DFT results

According to ωB97M-V//ωB97X-D3(BJ), the gas-phase dissociation Se(tBu)Cl⁻ → Se(tBu) + Cl⁻ (remark: not checked against measurements) has a dissociation energy at 0 K of 0.60 eV.

According to PBE0-D3(BJ)/SMD//B3LYP-D4, the aqueous cleavage of the Si-N bond of Si(NH2)2F-NH2 (a cluster model of silicon nitride) by water (3 further explicit waters, in pure water, associative path) (remark: this method missed its lab check; ωB97M-V's Si-N barriers are far below those from measured etch rates) has a Gibbs energy barrier at 25 °C (largest rise from the reactants or any minimum reached first) of 52.3 kJ/mol and a log10 of the Eyring rate per bond in s⁻¹ (25 °C, in pure water) of 3.6.

According to HISS, substitutional N at the O site in a-InGaZnO with In:Ga:Zn = 1:1:4 (on a fourfold-coordinated O site with Zn neighbors at 1.99, 2.03, 2.04 and 2.09 Å in the defect-free host) (remark: a learned potential made the glass; not checked against measurements, and a related check on crystals missed; a single hole may be bound too weakly; one site in one model) has a transition level below conduction band (+1/0) of 1.38 eV, a transition level below conduction band (0/-1) of 1.34 eV, a transition level above valence band (+1/0) of 1.90 eV and a transition level above valence band (0/-1) of 1.94 eV.

According to B2GP-PLYP-D3(BJ)//ωB97X-D3(BJ), the gas-phase dissociative ionization e⁻ + RuMeCl3 → RuMeCl2⁺ + Cl + 2 e⁻ (remark: not checked against measurements; a ground state's spin is unsure) has a thermochemical threshold energy at 0 K of 11.73 eV.

According to harmonic transition-state theory on rev-vdW-DF2, the Si<sub>3</sub>H<sub>8</sub>* → SiH<sub>3</sub>SiHSiH<sub>3</sub>* + H* step on the Ni-terminated δ-Ni<sub>2</sub>Si(100) slab (axes b < a < c) (remark: this method missed its lab check on barriers; a bond is so stretched that an adsorbate may be little more than its pieces; the barrier may be too low, as DFT didn't follow the whole path; it probably has a faster way to split) has a log10 of the backward rate constant in s⁻¹ (300 °C, per site at unit coverages) of 2.7.

According to RPBE, titanium monoboride (TiB) [Pnma, orthorhombic] (remark: not checked against measurements) has a ballistic conductance per area (across the (111) plane) of 0.839 ×10¹⁵ S/m² and a ballistic conductance per area (mean over all planes) of 0.705 ×10¹⁵ S/m².

At the PBEsol on HSE06 geometries level, fluorine replacing oxygen next to interstitial fluorine in quartz (silicon(IV) oxide) [P3<sub>2</sub>21, trigonal] (-1 charge state, S = 1/2, symmetry close to C1) (remark: this charge is never the stable one) shows a net spin on all the F atoms of 0.17 electrons, a net spin on all the O atoms of 0.24 electrons and a net spin on all the Si atoms of 0.60 electrons.

At the r2SCAN-D4/SMD//B3LYP-D4 level, aqueous-phase Ge–O bond scission by HF + H<sub>3</sub>O⁺ in the GeO<sub>2</sub> model cluster GeCl(OH)<sub>2</sub>-OGeH<sub>3</sub> (reactants plus 3 explicit H2O, preformed etchant complex conc. 1 M, associative mechanism) (remark: this method missed its lab check) shows a Gibbs energy barrier at 25 °C (largest rise from the reactants or any minimum reached first) of 35.3 kJ/mol and a log10 of the Eyring rate per bond in s⁻¹ (25 °C, 1 mol/L of preassociated etchant) of 6.6.

At the transition-state theory on r2SCAN+rVV10 level, GeH4 adsorbed on Si<sub>0.5</sub>Ge<sub>0.5</sub>(100)-p(2×2) (bare surface, buckled dimers) (supercell area 1.22 nm², p<sub>gas</sub> = 10 Pa) (remark: not checked against measurements; one random arrangement of the alloy) shows a log10 of the equilibrium fractional coverage by the intact molecule, ignoring reactions (250 °C) of -6.6.

At the B2GP-PLYP-D3(BJ)//ωB97X-D3(BJ) level, the gas-phase dissociation GaMe2(CF3) → GaMe(CF3) + CH3 (remark: not checked against measurements) shows a bond dissociation energy at 0 K of 3.23 eV.

According to HSE, tungsten replacing hafnium next to interstitial hydrogen in hafnium zirconate (HfZrO<sub>4</sub>) [Pc, monoclinic] (ordered alloy, lowest-energy configuration for each charge state) (remark: the supercell may bias an open shell's anisotropy; not checked against measurements) has a change in formation energy at a hydrostatic volume change of -1.5% (charge +1, Fermi level at the valence band top) of -18 meV, a change in formation energy at a hydrostatic volume change of +1.5% (charge +1, Fermi level at the valence band top) of 14 meV, a change in formation energy at -2% biaxial strain in the (001) plane (charge +1, Fermi level at the valence band top) of -43 meV, a change in formation energy at +2% biaxial strain in the (001) plane (charge +1, Fermi level at the valence band top) of 37 meV, a change in formation energy at -1% strain under uniaxial stress along [100] (charge +1, Fermi level at the valence band top) of 11 meV and a change in formation energy at +1% strain under uniaxial stress along [100] (charge +1, Fermi level at the valence band top) of -10 meV.

At the RPBE + defect scattering theory level, iron replacing cobalt in cobalt monosilicide (CoSi) [P2<sub>1</sub>3, cubic] (remark: not checked against measurements; only the initial slope, as a whole at.% may add far less; it's magnetic in only some functionals) shows a residual resistivity in the dilute limit of 563 μΩ cm per at.%.

At the RPBE//r2SCAN+rVV10 level, the reaction Cu* + NbF5(g) → [1 Nb in Cu's place, with 4 F adsorbed]* + CuF(g) at a top Cu atom (originally bonded to 1 O) on pristine Cu<sub>2</sub>O(111) surface (surface unit cell of 1.24 nm²) (remark: not checked against measurements; another spin state is close in energy; its electronic state is in doubt; the new atom lies far from the old one's site) shows a reaction energy of the conversion of 1.57 eV.

At the RPBE//rev-vdW-DF2 level, the reaction Mo(CO)* → Mo* + CO* on Si-terminated hexagonal MoSi2(10-11) (remark: this method puts whole depositions too far uphill) shows a reaction energy (each species adsorbed separately) of 0.43 eV.

At the GGA-PBEsol level, vacancy-compensated Lu-doped HfO<sub>2</sub> (monoclinic, P21/c) with 6.25% Lu on cation sites and 1.56% vacancies on O sites (zero stress, one Hf<sub>30</sub>Lu<sub>2</sub>O<sub>63</sub> special quasirandom structure (SQS)) (remark: not checked against measurements) shows a mean optical permittivity of 4.89.

At the HSE06 on r2SCAN geometries level, an O atom (bonded to 3 Ga at 1.84 to 2.02 Å) in amorphous Ga2O3 (defect-free, quenched sample 3) (remark: such values missed their lab check; a learned potential made the glass) shows a quadrupole coupling C_Q of ¹⁷O of 4.95 MHz.

According to r²SCAN, a Zn atom (bonded to 5 O; 2.47 Å from the defect) at an O vacancy holding two H (charge +2; as one H on metal and a hydroxyl; the missing O was bonded to 2 In and 1 Ga; nearest metals Ga at 1.7 Å, In at 2.1 Å, Zn at 3.2 Å, In at 3.3 Å and Zn at 3.4 Å) in amorphous mixed oxide of indium, gallium and zinc in the atomic proportions 5:1:6 (remark: not checked against measurements; a learned potential made the glass; without the cell's charged background, about 0.2 eV higher per unit of positive charge; with the core hole its sign may differ) has an initial-state Zn 1s binding-energy shift (relative to its element's mean in the defect-free film) of 0.12 eV and an initial-state Zn 1s binding-energy shift (relative to the same atom without the defect) of 0.01 eV.

At the PBEsol + Landauer transport level, H at the (21-31) twin boundary in hcp Ru (interstitial, 1.07 solute atoms per nm²) (remark: the same calculation in r2SCAN missed its lab check on pure metals' clean boundaries; may not be converged) shows a specific resistance added to the clean boundary's of 0.001 fΩ m², a specific resistance of 0.768 fΩ m², a mean electron reflection probability of 53.7 % and a Landauer conductance per area of 0.6992 ×10¹⁵ S/m².

According to r2SCAN-D4/SMD//B3LYP-D4 with no outer waters and a literature proton hydration energy, the acid dissociation [NbOF<sub>4</sub>(H<sub>2</sub>O)]⁻ ⇌ [NbOF<sub>4</sub>(OH)]²⁻ + H⁺ in aqueous solution (remark: the same calculation in ωB97M-V/SMD missed its lab check; the method's mean absolute error on like measurements is 4.0 log units) has a pKa at 25 °C of 10.6.

At the r²SCAN level, an O atom (bonded to 2 Ga and 1 Zn at 1.82 to 2.04 Å) in amorphous Ga-Zn oxide (Ga:Zn = 1:1) (defect-free, quenched sample 1) (remark: such values missed their lab check; a learned potential made the glass) shows a quadrupole coupling C_Q of ¹⁷O of 5.71 MHz and a field-gradient asymmetry η of 0.67.

According to r2SCAN-D4//ωB97X-D3(BJ), gaseous Ta(OH)4 (name: tetrahydroxotantalum) (remark: not checked against measurements) has a vertical ionization energy of 6.80 eV, an adiabatic ionization energy of 5.20 eV, an adiabatic electron affinity of 0.51 eV and an anion vertical detachment energy of 1.13 eV.

According to r2SCAN with HSE06 band edges, a lanthanum substitutional in diamond cubic elemental silicon (remark: this method missed its lab check) has a highest stable charge of 1 e and a lowest stable charge of -1 e.

According to transition-state theory on optB88-vdW//r2SCAN+rVV10, the reaction N-H* + WF6 → N-WF5* + HF on amorphous Si3N4 with 4.3 NH2 and 4.3 NH per nm² (1.16 nm² cell, gas at 10 Pa) (remark: r2SCAN+rVV10 missed its lab check on sticking probabilities; its edge-sharing tetrahedra may be unusually reactive; one patch of a glass that a learned potential made; the saddle may be that of another motion; the slab has a lower form) has a log10 of the reverse rate constant in s⁻¹ (250 °C) of 12.3 and a log10 of the reaction probability per collision (250 °C) of 0.0.

According to r2SCAN-D4/SMD//B3LYP-D4 with no outer waters, the aqueous conversion of [Sc(H2PO4)(H2O)5]²⁺ (octahedral, singlet, ligand bound by 1 phosphoryl O, protonated at phosphoryl O ×2) to [Sc(H2PO4)(H2O)6]²⁺ (capped trigonal prismatic, singlet, ligand bound by 1 phosphoryl O, protonated at phosphoryl O ×2) (balanced by liquid water; ligand, in any protonation state: phosphate) (remark: not checked against measurements) has a standard Gibbs energy change at 25 °C of 5.2 kJ/mol.